Relaxed structures from a DFT study of these cases:
- bis(ethylcyclopentadienyl)ruthenium adsorbed on a full inhibitor layer of (3-aminopropyl)triethoxysilane (bound by APTES → SiC9H22NO3* + H*; 1.7 per nm²) on amorphous Si3N4 with 4.3 NH2 and 4.3 NH per nm²
- the reaction N-H* + Ru(EtCp)2 → N-Ru(EtCp)* + EtCpH (Ru(EtCp)2 = bis(ethylcyclopentadienyl)ruthenium) at a full inhibitor layer of (3-aminopropyl)triethoxysilane (bound by APTES → SiC9H22NO3* + H*; 1.7 per nm²) on amorphous Si3N4 with 4.3 NH2 and 4.3 NH per nm²
- the reaction [C9H21NO3Si]H* + Ru(EtCp)2 → [C9H21NO3Si]Ru(EtCp)* + EtCpH (Ru(EtCp)2 = bis(ethylcyclopentadienyl)ruthenium) at a full inhibitor layer of (3-aminopropyl)triethoxysilane (bound by APTES → SiC9H22NO3* + H*; 1.7 per nm²) on amorphous Si3N4 with 4.3 NH2 and 4.3 NH per nm²
- bis(ethylcyclopentadienyl)ruthenium adsorbed on a full inhibitor layer of (3-aminopropyl)triethoxysilane (bound by APTES → SiC9H22NO3* + H*; 1.7 per nm²), less one molecule per cell, on amorphous Si3N4 with 4.3 NH2 and 4.3 NH per nm²
- the reaction N-H* + Ru(EtCp)2 → N-Ru(EtCp)* + EtCpH (Ru(EtCp)2 = bis(ethylcyclopentadienyl)ruthenium) at a full inhibitor layer of (3-aminopropyl)triethoxysilane (bound by APTES → SiC9H22NO3* + H*; 1.7 per nm²), less one molecule per cell, on amorphous Si3N4 with 4.3 NH2 and 4.3 NH per nm²
- the reaction [C9H21NO3Si]H* + Ru(EtCp)2 → [C9H21NO3Si]Ru(EtCp)* + EtCpH (Ru(EtCp)2 = bis(ethylcyclopentadienyl)ruthenium) at a full inhibitor layer of (3-aminopropyl)triethoxysilane (bound by APTES → SiC9H22NO3* + H*; 1.7 per nm²), less one molecule per cell, on amorphous Si3N4 with 4.3 NH2 and 4.3 NH per nm²

They can include metastable forms and reference structures, such as a clean host or a free molecule. Learned potentials proposed many of the starting structures, and made any amorphous part.

A slab (C32H92N48O6RuSi33), relaxed in r2SCAN+rVV10 with the first 39 atoms held:
212
Lattice="10.7284 0 0 0.5929 10.8538 0 0 0 32.5" pbc="T T F"
H 2.188 4.547 6
H 5.754 2.33 6.18
H 10.494 4.261 6.169
H 3.997 7.335 6.398
H 6.981 8.052 6.418
H 3.483 2.948 6.589
H 6.258 10.457 6.727
H 5.228 4.859 6.786
Si 1.007 4.577 6.898
H 1.956 8.568 7.009
H 10.335 1.802 7.179
N 3.734 6.919 7.282
Si 5.192 1.868 7.478
N 3.711 2.662 7.536
N 8.811 6.255 7.483
H 2.967 10.382 7.474
N 5.474 0.144 7.553
H 8.732 0.884 7.606
H 11.187 8.916 7.608
N 0.959 6.191 7.706
Si 7.428 7.49 7.714
N 8.138 0.096 7.828
Si 4.791 5.75 7.882
Si 2.231 7.385 7.867
N 10.335 8.554 8.019
N 1.193 3.546 8.275
Si 10.277 6.88 8.401
N 3.258 10.443 8.433
Si 10.619 2.415 8.501
N 6.178 6.616 8.522
Si 6.697 0.455 8.707
N 6.376 2.136 8.839
Si 2.889 3.427 8.774
Si 9.291 9.658 8.783
Si 8.696 4.95 8.914
N 7.897 8.588 8.904
N 9.094 3.269 8.985
N 3.942 4.813 9.137
N 2.371 7.853 9.543
N 0.537 1.172 9.537
Si 2.243 0.787 9.61
Si 3.474 9.242 9.621
Si 7.53 3.025 9.8
N 9.786 5.97 9.777
N 7.273 4.742 9.896
N 3.074 2.233 10.007
N 4.951 8.594 10.034
Si 6.607 8.918 10.02
Si 6.415 6.194 10.224
N 9.533 10.745 10.248
N 7.012 10.54 10.323
Si 10.452 0.348 10.82
Si 3.966 4.971 10.849
N 3.326 10.521 10.814
Si 2.035 7.006 11.138
N 6.919 7.64 11.186
N 0.877 9.67 11.246
N 5.023 6.191 11.259
N 8.042 2.53 11.376
N 2.359 5.261 11.354
Si 10.072 5.755 11.423
H 1.868 9.659 11.42
Si 8.346 10.454 11.447
N 4.664 3.626 11.589
Si 3.619 2.328 11.672
N 0.435 7.038 11.694
Si 4.761 7.864 11.667
N 10.546 4.114 11.752
H 7.28 2.6 12.048
N 9.044 8.926 12.068
Si 10.71 8.62 12.218
N 10.477 1.308 12.276
Si 9.536 2.78 12.254
N 3.046 7.906 12.255
H 5.284 3.773 12.379
Si 1.427 4.174 12.41
Si 4.09 10.519 12.351
N 4.461 1.058 12.454
N 8.811 6.116 12.543
Si 8.027 7.633 12.509
N 2.168 2.602 12.612
N 5.128 9.183 12.752
H 6.085 9.515 12.787
N 7.149 0.229 12.939
H 8.32 5.344 12.978
Si 1.21 1.245 13.299
N 2.726 10.586 13.416
H 3.648 5.172 13.491
Si 5.776 1.087 13.574
Si 2.409 8.85 13.708
H 8.302 10.73 13.709
N 0.684 8.743 13.792
N 6.179 2.714 13.901
N 9.06 3.119 13.902
H 0.366 5.539 13.943
N 1.065 4.804 13.997
H 7.143 2.976 14.117
N 7.416 7.862 14.085
H 9.675 3.809 14.322
H 6.315 5.177 14.314
H 5.593 6.768 14.252
H 7.08 8.749 14.426
H 9.119 2.294 14.493
H 5.525 3.233 14.471
C 4.099 5.225 14.468
H 11.091 8.082 14.489
H 1.803 5.166 14.593
C 5.472 5.783 14.696
H 7.89 7.359 14.818
N 0.778 1.622 14.927
H 5.445 10.316 15.038
N 5.416 0.304 15.081
H 0.696 2.619 15.104
N 3.05 8.339 15.239
H 9.115 9.734 15.225
H 1.433 1.227 15.589
H 2.936 3.669 15.626
C 3.724 4.406 15.599
Ru 3.427 6.514 15.948
H 3.574 10.291 15.863
H 8.144 5.694 16.072
C 5.385 5.863 16.218
H 1.13 10.071 16.158
C 5.133 1.098 16.278
H 4.111 1.518 16.272
H 5.805 1.96 16.268
C 3.143 9.373 16.286
C 9.139 9.643 16.311
H 9.744 0.576 16.451
H 9.895 8.894 16.557
C 4.541 4.791 16.678
H 6.547 7.571 16.739
H 8.169 9.28 16.655
H 1.027 6.737 16.778
H 8.053 0.806 16.898
C 1.813 9.745 16.945
C 8.897 0.107 16.963
H 0.899 4.088 16.97
C 7.726 5.781 17.08
C 6.395 6.542 17.081
H 3.842 9.034 17.064
C 1.802 6.136 17.262
H 7.581 4.763 17.448
H 1.369 8.847 17.384
C 5.33 0.368 17.601
H 1.716 0.924 17.578
C 1.487 4.746 17.595
H 6.848 10.642 17.573
H 4.445 4.451 17.699
H 8.467 6.27 17.716
H 5.117 10.501 17.757
C 1.964 10.833 18.019
H 6.009 6.606 18.102
O 9.781 10.737 18.344
C 2.542 6.643 18.423
H 2.878 7.661 18.571
H 6.322 1.938 18.702
H 4.574 2.101 18.654
H 2.759 10.56 18.728
C 5.385 1.369 18.761
C 2.054 4.435 18.791
H 7.709 8.274 18.975
Si 10.593 0.334 19.063
H 8.916 3.987 19.167
H 2.008 3.468 19.277
C 2.727 5.614 19.313
O 10.597 1.918 19.446
H 10.824 8.451 19.761
C 9.421 3.9 20.13
H 10.345 4.479 20.076
C 7.741 8.101 20.052
H 6.954 7.39 20.314
H 8.706 7.656 20.301
H 1.751 8.754 20.301
Si 5.205 0.606 20.444
C 9.716 2.451 20.443
H 4.487 5.168 20.417
H 8.788 1.866 20.481
C 0.697 8.958 20.527
O 6.227 9.892 20.527
H 8.3 10.132 20.479
O 11.196 10.364 20.48
C 3.514 5.654 20.582
O 3.608 0.692 20.779
H 6.453 3.298 20.827
H 3.738 6.694 20.837
C 7.546 9.403 20.792
H 8.778 4.332 20.901
H 10.203 2.354 21.42
H 2.638 3.902 21.524
O 6.134 1.386 21.553
H 2.511 10.834 21.645
C 6.055 2.798 21.721
C 2.816 4.955 21.749
H 5.007 3.102 21.831
C 2.979 0.045 21.89
H 0.501 7.362 21.949
C 11.082 8.442 21.904
H 7.647 9.26 21.873
H 1.849 5.416 21.957
H 3.966 9.881 21.987
H 10.042 8.663 22.149
H 3.42 5.007 22.657
H 0.988 8.912 22.657
H 7.887 2.884 22.843
C 6.848 3.2 22.943
H 2.801 1.838 23.07
H 6.823 4.284 23.074
C 3.179 0.82 23.176
H 4.235 0.868 23.447
H 6.434 2.732 23.837
H 2.635 0.338 23.992

A slab (C25H82N48O6RuSi33), relaxed in r2SCAN+rVV10 with the first 39 atoms held:
195
Lattice="10.7284 0 0 0.5929 10.8538 0 0 0 32.5" pbc="T T F"
H 2.188 4.547 6
H 5.754 2.33 6.18
H 10.494 4.261 6.169
H 3.997 7.335 6.398
H 6.981 8.052 6.418
H 3.483 2.948 6.589
H 6.258 10.457 6.727
H 5.228 4.859 6.786
Si 1.007 4.577 6.898
H 1.956 8.568 7.009
H 10.335 1.802 7.179
N 3.734 6.919 7.282
Si 5.192 1.868 7.478
N 3.711 2.662 7.536
N 8.811 6.255 7.483
H 2.967 10.382 7.474
N 5.474 0.144 7.553
H 8.732 0.884 7.606
H 11.187 8.916 7.608
N 0.959 6.191 7.706
Si 7.428 7.49 7.714
N 8.138 0.096 7.828
Si 4.791 5.75 7.882
Si 2.231 7.385 7.867
N 10.335 8.554 8.019
N 1.193 3.546 8.275
Si 10.277 6.88 8.401
N 3.258 10.443 8.433
Si 10.619 2.415 8.501
N 6.178 6.616 8.522
Si 6.697 0.455 8.707
N 6.376 2.136 8.839
Si 2.889 3.427 8.774
Si 9.291 9.658 8.783
Si 8.696 4.95 8.914
N 7.897 8.588 8.904
N 9.094 3.269 8.985
N 3.942 4.813 9.137
N 2.371 7.853 9.543
N 0.518 1.159 9.542
Si 2.23 0.784 9.611
Si 3.467 9.245 9.621
Si 7.534 3.026 9.802
N 9.794 5.965 9.782
N 7.268 4.74 9.886
N 3.068 2.229 10.001
N 4.944 8.598 10.021
Si 6.6 8.919 10.006
Si 6.409 6.189 10.214
N 7.006 10.535 10.331
N 9.522 10.689 10.282
Si 10.438 0.334 10.839
Si 3.954 4.99 10.845
N 3.313 10.521 10.815
Si 2.021 7.016 11.132
N 6.92 7.633 11.146
N 2.342 5.275 11.31
N 5.021 6.198 11.251
N 0.848 9.655 11.289
N 8.062 2.55 11.378
Si 10.078 5.754 11.436
H 1.84 9.633 11.459
Si 8.325 10.424 11.482
N 4.637 3.65 11.596
Si 3.619 2.334 11.662
N 0.429 7.042 11.721
Si 4.761 7.866 11.651
N 10.573 4.127 11.79
H 7.303 2.614 12.054
N 8.983 8.899 12.209
N 10.477 1.31 12.285
Si 9.552 2.79 12.267
H 5.296 3.8 12.349
N 3.048 7.902 12.252
Si 10.673 8.607 12.276
Si 4.104 10.538 12.341
N 4.475 1.078 12.442
Si 1.47 4.184 12.399
N 8.807 6.095 12.536
Si 7.94 7.56 12.521
N 2.173 2.597 12.599
N 5.139 9.197 12.724
H 6.096 9.53 12.782
N 7.158 0.277 12.949
H 8.339 5.322 12.993
Si 1.218 1.253 13.295
N 2.738 10.6 13.403
Si 5.789 1.146 13.566
Si 2.426 8.873 13.684
H 8.278 10.75 13.729
N 0.705 8.746 13.822
N 6.178 2.791 13.862
N 9.079 3.135 13.916
N 1.299 4.806 14.008
N 7.048 7.504 13.973
H 7.134 3.048 14.12
H 0.834 5.704 14.09
H 6.197 8.002 14.184
H 5.501 3.388 14.315
H 9.673 3.851 14.322
H 9.141 2.323 14.523
H 2.105 4.791 14.633
H 11.128 8.141 14.573
H 7.519 7.182 14.802
N 0.804 1.614 14.929
N 5.472 0.386 15.08
H 0.69 2.598 15.143
H 8.83 9.358 15.144
H 5.734 10.282 15.073
N 3.134 8.357 15.188
H 6.466 5.127 15.397
H 1.46 1.214 15.586
Ru 3.335 6.497 15.723
H 4.015 3.606 15.78
H 3.566 10.34 15.763
H 9.746 0.301 15.95
H 1.157 9.931 16.133
H 5.502 2.1 16.233
C 3.218 9.403 16.213
C 9.013 9.465 16.215
H 8.081 0.729 16.346
C 5.034 1.114 16.257
H 3.944 1.296 16.264
C 3.873 4.468 16.415
C 6.321 5.399 16.446
H 9.776 8.737 16.505
C 8.882 0.009 16.555
H 6.717 6.413 16.557
H 8.087 9.227 16.743
C 4.864 5.436 16.767
H 1.69 4.331 16.865
C 1.885 9.68 16.906
C 2.627 4.857 16.975
H 3.957 9.109 16.963
H 8.177 4.487 17.094
H 6.779 3.422 17.237
C 7.116 4.455 17.348
H 1.53 8.754 17.373
H 1.926 0.811 17.504
H 6.492 0.329 17.628
C 5.406 0.437 17.568
C 4.214 6.425 17.602
H 5.589 10.276 17.577
C 2.825 6.073 17.71
C 1.993 10.805 17.938
O 9.186 0.074 17.953
H 10.293 4.847 18.133
H 4.7 7.261 18.084
H 6.832 8.004 18.225
H 2.071 6.597 18.279
H 7.008 4.733 18.399
H 3.829 1.469 18.634
O 10.684 2.259 18.601
Si 10.552 0.63 18.664
C 4.887 1.225 18.775
H 5.404 2.19 18.837
H 2.629 10.493 18.777
H 8.788 3.007 18.956
H 8.265 7.42 19.078
C 10.285 4.547 19.183
C 7.252 7.808 19.213
C 9.812 3.12 19.333
H 7.905 9.832 19.54
H 0.568 4.653 19.577
H 9.622 5.224 19.728
H 6.645 7.043 19.7
C 7.276 9.078 20.029
H 10.181 9.191 20.026
O 10.361 0.248 20.246
O 5.939 9.563 20.192
Si 5.031 0.304 20.382
H 9.813 2.828 20.388
H 6.787 2.741 20.667
H 1.107 9.28 20.659
C 10.845 9.755 20.694
H 7.702 8.891 21.02
O 3.567 0.44 21.085
O 6.268 0.847 21.315
C 6.527 2.218 21.596
H 5.624 2.694 22.002
C 10.302 9.745 22.104
H 9.316 10.213 22.132
H 8.558 1.831 22.174
H 3.999 9.545 22.177
C 3.712 10.6 22.246
H 2.621 10.655 22.231
H 10.217 8.721 22.475
C 7.667 2.311 22.582
H 7.9 3.356 22.798
H 10.963 10.301 22.772
C 3.663 0.367 23.516
H 7.405 1.814 23.518
H 4.751 0.29 23.551
H 3.388 1.422 23.571
H 3.845 10.713 24.392

A slab (C23H69N47O3RuSi32), relaxed in r2SCAN+rVV10 with the first 39 atoms held:
175
Lattice="10.7284 0 0 0.5929 10.8538 0 0 0 30" pbc="T T F"
H 2.188 4.547 6
H 5.754 2.33 6.18
H 10.494 4.261 6.169
H 3.997 7.335 6.398
H 6.981 8.052 6.417
H 3.483 2.948 6.589
H 6.258 10.457 6.727
H 5.228 4.859 6.786
Si 1.007 4.577 6.898
H 1.956 8.568 7.009
H 10.335 1.802 7.178
N 3.734 6.919 7.282
Si 5.192 1.868 7.478
N 3.711 2.662 7.536
N 8.811 6.255 7.483
H 2.967 10.382 7.474
N 5.474 0.144 7.553
H 8.732 0.884 7.606
H 11.187 8.916 7.608
N 0.959 6.191 7.706
Si 7.428 7.49 7.714
N 8.138 0.096 7.828
Si 4.791 5.75 7.882
Si 2.231 7.385 7.867
N 10.335 8.554 8.019
N 1.193 3.546 8.275
Si 10.277 6.88 8.401
N 3.258 10.443 8.433
Si 10.619 2.415 8.501
N 6.178 6.616 8.522
Si 6.697 0.455 8.707
N 6.376 2.136 8.839
Si 2.889 3.427 8.774
Si 9.291 9.658 8.783
Si 8.696 4.95 8.914
N 7.897 8.588 8.904
N 9.094 3.269 8.985
N 3.942 4.813 9.137
N 2.371 7.853 9.543
N 0.54 1.167 9.545
Si 2.257 0.795 9.607
Si 3.476 9.254 9.63
Si 7.494 3.026 9.85
N 9.791 5.981 9.786
N 7.283 4.747 9.908
N 3.082 2.253 9.989
N 4.965 8.619 10.001
Si 6.614 8.925 10.007
Si 6.411 6.197 10.219
N 7.064 10.528 10.341
N 9.575 10.622 10.269
Si 10.468 0.322 10.829
Si 3.931 5.041 10.834
N 3.384 10.558 10.808
Si 2.032 7.039 11.138
N 5.008 6.242 11.232
N 6.934 7.643 11.161
N 2.315 5.288 11.306
N 0.91 9.662 11.306
Si 10.069 5.758 11.438
N 7.762 2.453 11.478
H 1.901 9.681 11.496
Si 8.413 10.303 11.471
Si 3.629 2.398 11.629
N 4.631 3.733 11.627
Si 4.796 7.915 11.641
N 10.497 4.09 11.755
N 0.446 7.036 11.762
N 3.091 7.96 12.204
N 9.043 8.833 12.237
N 4.688 1.201 12.254
N 10.424 1.312 12.269
Si 9.418 2.759 12.264
Si 10.745 8.611 12.323
Si 4.273 10.652 12.298
Si 1.411 4.17 12.361
Si 6.398 1.707 12.533
H 5.078 3.965 12.51
N 8.794 6.063 12.539
Si 7.954 7.528 12.544
N 2.172 2.606 12.562
N 5.209 9.257 12.702
N 7.213 0.222 12.867
H 6.162 9.579 12.855
H 8.394 5.277 13.039
Si 1.226 1.261 13.251
N 2.875 10.698 13.36
Si 2.535 8.952 13.629
H 7.739 0.104 13.722
N 0.817 8.845 13.828
N 6.244 2.772 13.855
N 9.08 3.223 13.908
N 1.207 4.797 13.975
H 0.798 5.727 13.974
N 7.048 7.466 14.003
H 7.059 3.297 14.15
H 9.85 3.788 14.261
H 6.365 8.162 14.262
H 5.617 2.541 14.614
H 8.916 2.463 14.557
H 2.035 4.834 14.557
H 0.469 8.412 14.677
H 7.545 7.126 14.815
N 0.821 1.583 14.893
H 3.485 3.408 14.896
H 4.032 7.688 14.963
N 3.271 8.346 15.048
H 0.57 2.547 15.075
H 8.737 9.192 15.08
H 1.595 1.339 15.502
H 9.851 0.069 15.706
H 5.906 0.528 15.688
H 9.305 5.303 15.848
C 3.613 3.696 15.931
H 1.378 6.667 15.91
H 8.203 0.637 16.021
H 5.69 4.539 15.991
C 9.022 9.358 16.122
C 2.618 8.354 16.342
H 1.833 9.118 16.325
H 4.006 10.658 16.268
C 9.554 10.757 16.315
O 10.046 8.398 16.429
C 4.785 4.271 16.518
C 5.456 0.586 16.669
C 2.006 7.015 16.735
H 8.138 9.178 16.746
H 9.355 2.941 16.807
H 2.812 6.283 16.834
H 1.641 3.153 16.857
H 10.692 4.967 16.887
C 9.6 5.078 16.88
C 4.119 0.199 16.985
C 2.639 3.543 16.97
H 3.32 8.655 17.133
H 7.87 3.815 17.216
H 9.209 0.082 17.364
Ru 4.37 2.321 17.43
C 8.953 3.796 17.357
H 1.261 0.078 17.558
O 9.213 6.165 17.727
Si 10.132 7.527 17.81
C 6.084 1.042 17.87
C 4.551 4.462 17.916
H 5.316 7.136 17.939
H 7.098 1.398 17.967
C 1.199 7.11 18.043
C 3.22 4.006 18.188
C 3.906 0.409 18.389
H 9.161 3.642 18.418
C 1.361 0.439 18.582
H 1.26 1.526 18.559
H 6.488 5.031 18.609
H 1.26 6.171 18.605
H 1.647 7.872 18.694
C 5.13 0.93 18.924
C 5.439 5.177 18.882
C 5.12 6.675 18.911
O 9.499 8.43 19.006
H 0.529 0.024 19.156
C 2.699 0.039 19.193
H 2.741 4.022 19.157
H 4.067 6.842 19.151
H 3.308 9.805 19.343
H 7.031 9.312 19.492
H 5.726 7.194 19.655
H 8.141 7.092 19.813
H 5.306 4.751 19.88
H 5.295 1.186 19.961
C 8.654 8.022 20.077
H 2.795 0.483 20.189
C 7.663 9.127 20.362
H 8.187 10.054 20.601
H 9.275 7.825 20.959
H 7.023 8.862 21.208

A slab (C23H69N47O3RuSi32), relaxed in r2SCAN+rVV10 with the first 39 atoms held:
175
Lattice="10.7284 0 0 0.5929 10.8538 0 0 0 30" pbc="T T F"
H 2.188 4.547 6
H 5.754 2.33 6.18
H 10.494 4.261 6.169
H 3.997 7.335 6.398
H 6.981 8.052 6.418
H 3.483 2.948 6.589
H 6.258 10.457 6.727
H 5.228 4.859 6.786
Si 1.007 4.577 6.898
H 1.956 8.568 7.009
H 10.335 1.802 7.178
N 3.734 6.919 7.282
Si 5.192 1.868 7.478
N 3.711 2.662 7.536
N 8.811 6.255 7.483
H 2.967 10.382 7.474
N 5.474 0.144 7.553
H 8.732 0.884 7.606
H 11.187 8.916 7.608
N 0.959 6.191 7.706
Si 7.428 7.49 7.714
N 8.138 0.096 7.828
Si 4.791 5.75 7.882
Si 2.231 7.385 7.867
N 10.335 8.554 8.019
N 1.193 3.546 8.275
Si 10.277 6.88 8.401
N 3.258 10.443 8.433
Si 10.619 2.415 8.501
N 6.178 6.616 8.522
Si 6.697 0.455 8.707
N 6.376 2.136 8.839
Si 2.889 3.427 8.774
Si 9.291 9.658 8.783
Si 8.696 4.95 8.914
N 7.897 8.588 8.904
N 9.094 3.269 8.985
N 3.942 4.813 9.137
N 2.371 7.853 9.543
N 0.544 1.17 9.544
Si 2.259 0.797 9.605
Si 3.476 9.254 9.629
N 9.793 5.98 9.786
Si 7.493 3.025 9.854
N 7.285 4.748 9.912
N 3.081 2.256 9.993
N 4.967 8.619 9.993
Si 6.614 8.929 10.009
Si 6.413 6.198 10.221
N 7.068 10.532 10.338
N 9.58 10.633 10.26
Si 10.471 0.327 10.826
Si 3.931 5.037 10.834
N 3.383 10.558 10.807
Si 2.032 7.032 11.133
N 5.008 6.238 11.231
N 6.919 7.652 11.177
N 2.311 5.281 11.297
N 0.917 9.669 11.309
Si 10.062 5.761 11.439
N 7.753 2.452 11.485
H 1.909 9.686 11.488
Si 8.423 10.311 11.464
Si 3.622 2.397 11.637
N 4.626 3.731 11.636
Si 4.801 7.915 11.631
N 10.485 4.093 11.768
N 0.448 7.033 11.761
N 3.094 7.955 12.192
N 9.061 8.841 12.206
N 4.679 1.199 12.261
N 10.421 1.312 12.267
Si 9.411 2.755 12.273
Si 10.755 8.612 12.314
Si 4.264 10.65 12.297
Si 1.406 4.168 12.361
Si 6.392 1.698 12.545
H 5.072 3.966 12.519
N 8.783 6.081 12.533
N 2.163 2.601 12.57
Si 7.963 7.561 12.551
N 5.204 9.259 12.693
H 6.158 9.584 12.831
N 7.216 0.217 12.861
H 8.347 5.3 13.009
Si 1.215 1.253 13.26
N 2.867 10.686 13.362
Si 2.54 8.933 13.621
H 7.662 0.019 13.745
N 0.819 8.827 13.834
N 6.23 2.749 13.878
N 9.075 3.194 13.926
N 1.219 4.811 13.968
H 0.797 5.736 13.956
N 7.13 7.594 14.052
H 7.046 3.258 14.197
H 6.362 8.229 14.216
H 9.838 3.769 14.276
H 2.059 4.88 14.529
H 8.964 2.409 14.559
H 5.577 2.517 14.615
H 0.498 8.258 14.612
N 0.785 1.559 14.899
H 3.403 3.488 14.938
H 7.744 7.577 14.86
H 4.073 7.662 14.913
H 9.386 5.769 15.001
N 3.299 8.3 15.009
H 0.571 2.53 15.091
H 1.525 1.273 15.532
H 9.911 10.575 15.511
H 3.669 0.009 15.615
C 3.543 3.749 15.978
H 1.497 6.688 15.981
H 6.225 0.671 16.126
H 5.691 4.372 16.06
C 9.494 5.953 16.071
O 9.658 7.374 16.206
C 2.734 8.397 16.341
H 2.002 9.211 16.34
H 10.407 5.442 16.4
H 7.383 5.949 16.499
C 4.08 0.257 16.585
C 4.764 4.184 16.58
H 8.168 4.365 16.617
H 8.588 10.063 16.597
C 9.593 10.504 16.558
H 8.282 1.675 16.738
C 8.29 5.433 16.822
C 2.07 7.105 16.814
C 5.438 0.6 16.862
H 1.522 3.382 16.888
C 2.557 3.661 17.012
H 2.849 6.372 17.037
H 10.003 1.459 17.109
H 3.503 8.682 17.069
C 9.014 1.013 17.211
O 10.525 9.652 17.235
Ru 4.156 2.265 17.43
Si 10.259 8.08 17.562
C 3.369 0.28 17.825
H 8.399 5.577 17.897
H 2.318 0.065 17.957
C 4.547 4.363 17.984
C 1.153 7.304 18.033
C 3.177 4.038 18.242
C 5.564 0.827 18.269
H 8.766 0.936 18.271
H 0.947 6.339 18.511
H 5.73 5.951 18.744
O 9.096 7.883 18.699
H 6.467 1.094 18.795
H 6.505 4.387 18.796
H 1.661 7.91 18.794
C 4.279 0.632 18.872
C 5.55 4.891 18.963
H 2.69 4.076 19.205
H 8.819 9.546 19.886
C 9.091 8.487 19.985
C 3.972 0.651 20.333
C 5.131 4.742 20.419
H 7.105 7.784 20.394
H 10.093 8.446 20.433
H 2.936 0.97 20.48
H 4.168 9.374 20.487
H 4.231 5.322 20.633
H 4.921 3.697 20.657
H 4.603 1.393 20.83
C 8.093 7.758 20.856
H 5.829 9.825 20.866
H 8.386 6.714 20.977
C 4.787 10.132 20.972
H 5.918 5.094 21.086
H 8.029 8.219 21.844
H 4.542 10.145 22.036

A slab (C23H69N47O3RuSi32), relaxed in r2SCAN+rVV10 with the first 39 atoms held:
175
Lattice="10.7284 0 0 0.5929 10.8538 0 0 0 30" pbc="T T F"
H 2.188 4.547 6
H 5.754 2.33 6.18
H 10.494 4.261 6.169
H 3.997 7.335 6.398
H 6.981 8.052 6.417
H 3.483 2.948 6.589
H 6.258 10.457 6.727
H 5.228 4.859 6.786
Si 1.007 4.577 6.898
H 1.956 8.568 7.009
H 10.335 1.802 7.178
N 3.734 6.919 7.282
Si 5.192 1.868 7.478
N 3.711 2.662 7.536
N 8.811 6.255 7.483
H 2.967 10.382 7.474
N 5.474 0.144 7.553
H 8.732 0.884 7.606
H 11.187 8.916 7.608
N 0.959 6.191 7.706
Si 7.428 7.49 7.714
N 8.138 0.096 7.828
Si 4.791 5.75 7.882
Si 2.231 7.385 7.867
N 10.335 8.554 8.019
N 1.193 3.546 8.275
Si 10.277 6.88 8.401
N 3.258 10.443 8.433
Si 10.619 2.415 8.501
N 6.178 6.616 8.522
Si 6.697 0.455 8.707
N 6.376 2.136 8.839
Si 2.889 3.427 8.774
Si 9.291 9.658 8.783
Si 8.696 4.95 8.914
N 7.897 8.588 8.904
N 9.094 3.269 8.985
N 3.942 4.813 9.137
N 2.371 7.853 9.543
N 0.54 1.168 9.546
Si 2.257 0.796 9.607
Si 3.475 9.254 9.63
Si 7.495 3.026 9.85
N 9.791 5.981 9.786
N 7.283 4.746 9.908
N 3.081 2.253 9.989
N 4.965 8.619 10.002
Si 6.612 8.924 10.007
Si 6.411 6.196 10.219
N 7.064 10.527 10.34
N 9.575 10.623 10.268
Si 10.467 0.323 10.829
Si 3.931 5.039 10.834
N 3.383 10.558 10.808
Si 2.033 7.037 11.137
N 5.008 6.24 11.231
N 6.933 7.642 11.16
N 2.314 5.287 11.303
N 0.91 9.663 11.303
Si 10.069 5.757 11.438
N 7.762 2.455 11.48
H 1.901 9.681 11.494
Si 8.413 10.303 11.469
Si 3.628 2.397 11.629
N 4.631 3.732 11.629
Si 4.795 7.914 11.64
N 10.497 4.09 11.756
N 0.447 7.035 11.761
N 3.091 7.959 12.203
N 9.044 8.833 12.232
N 4.686 1.199 12.252
N 10.422 1.312 12.272
Si 9.418 2.761 12.268
Si 10.746 8.61 12.319
Si 4.271 10.65 12.298
Si 1.411 4.169 12.361
Si 6.397 1.705 12.53
H 5.074 3.965 12.514
N 8.794 6.063 12.538
Si 7.955 7.529 12.542
N 2.17 2.603 12.562
N 5.207 9.255 12.704
N 7.211 0.219 12.865
H 6.161 9.577 12.851
H 8.398 5.282 13.046
Si 1.225 1.258 13.253
N 2.877 10.695 13.362
Si 2.533 8.949 13.629
H 7.746 0.114 13.716
N 0.815 8.845 13.825
N 6.245 2.765 13.857
N 9.084 3.225 13.916
N 1.211 4.805 13.972
H 0.832 5.748 13.957
N 7.056 7.472 14.006
H 7.064 3.284 14.152
H 9.846 3.804 14.265
H 6.376 8.172 14.264
H 5.628 2.519 14.62
H 8.941 2.457 14.563
H 2.036 4.824 14.559
H 0.47 8.407 14.673
H 7.569 7.151 14.816
N 0.821 1.573 14.895
H 3.438 3.333 14.883
H 4.033 7.689 14.965
N 3.258 8.329 15.048
H 8.849 9.257 14.978
H 0.547 2.527 15.092
H 1.594 1.332 15.506
H 5.927 0.48 15.685
H 9.888 0.114 15.783
C 3.594 3.636 15.911
H 5.68 4.452 15.908
H 1.332 6.646 15.882
H 8.222 0.66 16.029
H 9.608 5.648 16.035
C 9.052 9.379 16.045
H 4.024 10.596 16.237
C 2.595 8.318 16.339
H 1.82 9.092 16.332
C 9.56 10.771 16.335
O 10.048 8.401 16.383
C 4.785 4.205 16.46
H 7.945 5.323 16.531
H 8.117 9.167 16.581
C 5.468 0.531 16.662
C 1.966 6.978 16.709
H 9.333 3.271 16.783
H 2.764 6.236 16.8
H 1.636 3.142 16.887
C 8.975 5.398 16.899
C 4.127 0.141 16.963
C 2.643 3.515 16.974
H 3.298 8.597 17.137
H 9.156 0.05 17.403
Ru 4.372 2.269 17.413
H 1.258 0.071 17.521
C 9.409 4.082 17.512
H 5.52 7.021 17.693
Si 10.132 7.643 17.835
C 6.083 0.981 17.871
H 10.444 4.14 17.856
C 4.587 4.422 17.859
O 9.011 6.441 17.875
H 7.093 1.345 17.978
C 1.159 7.059 18.015
C 3.258 3.992 18.17
C 3.902 0.343 18.365
H 8.777 3.835 18.368
H 6.557 4.897 18.522
H 1.136 6.084 18.514
C 1.354 0.393 18.559
H 1.255 1.481 18.576
C 5.314 6.652 18.702
H 1.664 7.733 18.72
C 5.521 5.136 18.779
H 7.75 9.117 18.836
C 5.119 0.861 18.915
H 4.282 6.915 18.947
H 2.8 4.035 19.148
O 9.761 8.635 19.073
H 1.114 10.809 19.114
C 3.283 10.822 19.159
H 3.288 9.731 19.285
H 5.978 7.176 19.39
C 8.468 8.869 19.628
H 5.36 4.79 19.804
H 5.272 1.119 19.953
H 8.286 0.069 20.12
H 8.119 7.953 20.116
H 2.791 0.388 20.165
C 8.563 10.005 20.619
H 7.591 10.183 21.083
H 9.287 9.769 21.401
